Simulation summary

We ran r2SCAN on an extra Hf atom in amorphous W2N (relaxed from the largest voids, mean over sites) (remark: this method missed its lab check; a learned potential made the glass; an estimate, as the glass settled further at some sites; single hops understate the barrier to diffusion) and found that its solution energy at the easiest hop's saddle (against bulk Hf) is 0.89 eV.
We ran binary-encounter-Bethe (BEB) theory on G0W0 levels//ωB97X-D3(BJ) on gaseous CoHCl2 (name: dichlorohydridocobalt) (remark: not checked against measurements) and found that its electron-impact ionization rate coefficient (Maxwellian electrons, kT = 2 eV) is 1.7e-16 m³/s, its electron-impact ionization rate coefficient (Maxwellian electrons, kT = 3 eV) is 1.7e-15 m³/s, its electron-impact ionization rate coefficient (Maxwellian electrons, kT = 5 eV) is 1.2e-14 m³/s and its electron-impact ionization rate coefficient (Maxwellian electrons, kT = 10 eV) is 6.7e-14 m³/s.
When a Ga atom (bonded to 4 O; 3.42 Å from the defect) at an O vacancy with one H 2.1 Å away (charge -1; as H on metal; the missing O was bonded to 3 In; the metals nearest to the vacant site are In at 1.8 Å, In at 2.1 Å, In at 2.5 Å, In at 3.7 Å and In at 3.7 Å) in amorphous mixed oxide of indium, gallium and zinc in the atomic proportions 3:1:2 is calculated with LAK on r2SCAN geometries (remark: such values missed their lab check; a learned potential made the glass; the structure isn't a minimum in HSE06; it may ionize in a larger cell; metals trap two of the electrons, and in HSE06 such forms are almost never as stable as charge +1; the sign means little, as η is near 1), the quadrupole coupling C_Q of ⁷¹Ga is -13.3 MHz.
When the elementary step AlI<sub>3</sub>(ads) + CuCl(ads) → AlClI<sub>3</sub>(ads) + Cu(ads) on θ-CuAl<sub>2</sub>(101) (Al/Cu termination) is calculated with harmonic transition-state theory on rev-vdW-DF2 (remark: this method missed its lab check on barriers; the path's real top is probably higher; only an estimate, as no saddle converged; further bonds break past the saddle), the log10 of the forward rate constant in s⁻¹ (200 °C, per site at unit coverages) is 7.5, the log10 of the forward rate constant in s⁻¹ (300 °C, per site at unit coverages) is 8.3, the log10 of the forward rate constant in s⁻¹ (400 °C, per site at unit coverages) is 8.8 and the log10 of the backward rate constant in s⁻¹ (300 °C, per site at unit coverages) is 12.7.
We ran r2SCAN-D4/SMD//B3LYP-D4 on the aqueous cleavage of the Si-Si bond of SiH2-Si on an edge of a ten-atom cage cut from silicon and capped with H, as on a (100) face (a cluster model of silicon) by HF with H3O⁺ (3 further explicit waters, etchant at 1 mol/L, its parts already together, an alternative to the lowest path found, associative path) (remark: this method missed its lab check) and found that its Gibbs energy barrier at 25 °C (largest rise from the reactants or any minimum reached first) is 142.6 kJ/mol.
When a defect pair of a Zn-on-Ga substitution and the H interstitial in β-gallium oxide (ground-state structure at each charge state q) is calculated with r2SCAN (remark: not checked against measurements), the lowest principal value of the elastic dipole (positive if it expands the crystal) (charge 0) is 4.1 eV, the middle principal value of the elastic dipole (positive if it expands the crystal) (charge 0) is 5.1 eV and the highest principal value of the elastic dipole (positive if it expands the crystal) (charge 0) is 7.2 eV.
We ran ωB97M-V/SMD//B3LYP-D4 on the cleavage of the Si–N bond of the silicon nitride cluster model SiF<sub>3</sub>-NHSiH<sub>3</sub> by H<sub>3</sub>PO<sub>4</sub> in aqueous solution (2 extra explicit H2O, [etchant] = 1 M, associative pathway) (remark: this method missed its lab check; no saddle was found, so a constrained structure stands in for it) and found that its Gibbs energy of the third transition state relative to the separated reactants (Si-N breaks, 25 °C) is 15.4 kJ/mol.
When the etch step *Y + *OH + HF(g) + H2O(g) → *Y-F + H2O(g) + H2O(g) (HF turning OH into H2O, with H2O as the proton's relay) on hydroxylated bixbyite Y2O3(111), with 3.1 bridging OH per nm² (1.94 nm² supercell) is calculated with r2SCAN+rVV10, the length of the new Y-F bond in the product is 2.35 Å.
We ran r2SCAN+rVV10 on a single Ti adatom on Cu(110) under 1.5% of biaxial compression and found that its energy change on exchange with a surface atom is -0.197 eV.
When a Ni-on-B substitution in BN (boron nitride) [F-43m] (charge -1, spin 1, about Cs symmetry, nucleus: B with 4 N at 1.50 to 1.58 Å, 2.64 Å from the atom with the most spin, mean of 2 alike) is calculated with HSE06 (remark: in a test radical the isotropic part was over 25% off the all-electron value), the isotropic ¹¹B hyperfine coupling a is -2.17 MHz and the axial ¹¹B hyperfine coupling b (A∥ = a + 2b) is 1.19 MHz.
We ran r2SCAN+rVV10 on cyclopentadienyl tris(dimethylamido)zirconium on clean Pd(111) (non-dissociative adsorption, θ = 0.95 nm⁻²) and found that its net Bader charge on the adsorbate is 0.37 e and its work function change on adsorption is -1.97 eV.
We ran ωB97M-V/SMD//B3LYP-D4 with 12 explicit outer waters on the [Cu(HO<sub>2</sub>)(H<sub>2</sub>O<sub>2</sub>)(O<sub>2</sub>)(H<sub>2</sub>O)] species in an aqueous medium (square planar, triplet, ligand bound by 2 O and 1 OH, protonated at O ×2 and coordinated O; ligand, in any protonation state: peroxide) (remark: a ligand is largely a radical, so the oxidation state is only formal; a species may have a lower form; a species often fell apart among outer waters) and found that its total intrinsic atomic orbital charge on the outer waters is 0.08 e.
We ran r2SCAN ΔSCF on r2SCAN+rVV10 geometries on an F atom (bonded to Si; one of 2 alike) of intact adsorbed SiF4 on monoclinic HfO<sub>2</sub> with a fluorinated (001) face carrying bridging fluorine at an areal density of 7.6 nm⁻² (at a coverage of 0.95/nm²) (remark: its lab check passed, but had no case like this; one of several forms of this termination; the surface is metastable, as it has a lower form; at best metastable, as a reacted form is lower) and found that its core-level F 1s binding energy (from the vacuum level of the adsorbate-free surface, calibrated to one measured line) is 692.18 eV.
When interstitial P in Al4Sb3As [P-43m] (an ordered alloy) is calculated with HSE06 (remark: a lower state may be missing; a further charge may be stable; this method missed its lab check), the lowest stable charge is -1 e.
When the surface reaction cyclo[CH(CH<sub>2</sub>CH<sub>3</sub>)CH<sub>2</sub>CH<sub>2</sub>CH<sub>2</sub>CH<sub>2</sub>]* → cyclo[C(CH<sub>2</sub>CH<sub>3</sub>)CH<sub>2</sub>CH<sub>2</sub>CH<sub>2</sub>CH<sub>2</sub>]* + H* over the Al-terminated (100) plane of NiAl is calculated with RPBE//rev-vdW-DF2 (remark: further bonds break past the saddle), the energy of the transition state relative to the gas-phase reactant is 1.52 eV.
When a primary knock-on aluminum atom in AlSb (aluminum antimonide) [F-43m] (PKA bonded to 4 Sb, 144-atom supercell, 0 K, recoil along [0.27 -0.77 1], 48° from the direction to a bonded neighbor, impact parameter 1.1 Å relative to the Al atom 4.2 Å ahead) is calculated with r2SCAN molecular dynamics, the greatest kinetic energy of any other atom (after a recoil of 6.91 eV) is 0.8 eV, the greatest kinetic energy of any other atom (after a recoil of 8.29 eV) is 0.8 eV, the greatest kinetic energy of any other atom (after a recoil of 9.09 eV) is 0.9 eV and the greatest kinetic energy of any other atom (after a recoil of 9.95 eV) is 0.6 eV.
When gaseous Ru(NH2)Cl3 is calculated with PBE0-D3(BJ)//ωB97X-D3(BJ), the energy of the triplet relative to the singlet is 16.9 kJ/mol.
When an O atom (bonded to 4 In at 2.11 to 2.49 Å) (the lower in coupling of 2 such) in amorphous In-Zn mixed oxide with a molar In-to-Zn ratio of 5:1 (no defects, quench #5) is calculated with r2SCAN (remark: such values missed their lab check; a learned potential made the glass; the sign means little, as η is near 1), the quadrupole coupling C_Q of ¹⁷O is -2.69 MHz and the field-gradient asymmetry η is 0.94.
We ran PBEsol with a finer k-mesh on r2SCAN+rVV10 geometries on a short-circuited Ru(0001)/wurtzite AlN(0001)/Ru(0001) capacitor (8 cation planes thick, hcp Ru strained to fit the film, abrupt single-domain model, with 1 N added for each outermost cation at its top interface, polarized away from the top interface) (remark: the same calculation in HSE06 missed its lab check) and found that its electron barrier (interface that the polarization points away from) is 2.76 eV, its electron barrier (interface that the polarization points toward) is 2.68 eV, its hole barrier (interface that the polarization points away from) is 1.46 eV and its hole barrier (interface that the polarization points toward) is 1.54 eV.
We ran r2SCAN on r2SCAN+rVV10 geometries on La(Hf) substitutional point defect at the 180° domain wall with (010) wall plane in FE orthorhombic Pca2_1 Hf<sub>0.5</sub>Zr<sub>0.5</sub>O<sub>2</sub> (tetragonal-preserving, in-register wall, planar cation ordering alternating along c, -1% biaxial strain normal to the polar direction, q=-1, defect at (0, 0, 0) in non-polar parent coordinates, wall area per defect 53 Å², wall migration with each O confined to its cation tetrahedron) (remark: not checked against measurements; the wall slides freely from some places; uncorrected for its images' field, which can attract the wall) and found that its highest overall climb for the wall to pass the defect (easier direction) is 0.387 eV and its highest overall climb for the wall to pass the defect (harder direction) is 0.591 eV.
We ran r2SCAN+rVV10 on Zr adatom at a close-packed Ag(100) step (remark: this method missed its lab check on metal adatoms; functionals disagree on its spin; one such structure, met by chance) and found that its adsorption energy from the free atom, once it has entered or rearranged the surface is -4.363 eV.
We ran r2SCAN+rVV10 on an As• defect bonded to one each of Al, Ga and In near the Al2O3/In0.5Ga0.5As(001) (As-terminated) interface (1.0 Å into the In0.5Ga0.5As from interface 2, the lower As-terminated (001) face of In0.5Ga0.5As against Al2O3, total charge 0, reaction: As• + H2O → As-OH + H) (remark: one path at one site in one model; a route with other bond changes is lower; the released atom ends up bonded, not free; an end point may not be fully relaxed; more than one step, with one saddle converged; the path dips below its start; HSE06 and r2SCAN have different tops; not checked against measurements) and found that its forward barrier is 1.65 eV.
We ran r2SCAN+rVV10 on r2SCAN geometries on an extra Mn atom in organosilicate glass (SiCOH) with two methyl groups to three Si (charge +1, Fermi level at mid-gap, mean over cells' lowest sites) (remark: not checked against measurements; the glass is a bond-switching model) and found that its solution energy (against bulk Mn) is 2.15 eV and its solution energy (against a free Mn atom) is -1.31 eV.
We ran finite-field PBEsol on those unreacted O-H bonds that were held in place (3 per cell) around the step O-HfCl3* + N2H4 → O-HfCl2(NHNH2)* + HCl (earlier: HfCl4 binds at O-H and loses Cl as HCl) on α-cristobalite SiO<sub>2</sub>(101) surface with 4.9 single silanol groups per nm² (1.6 nm² surface cell) (remark: not checked against measurements; another conformer than in r2SCAN+rVV10; each bond is taken as a local mode) and found that its summed infrared intensity of their stretches (before the step, field normal to the surface) is 30 km/mol.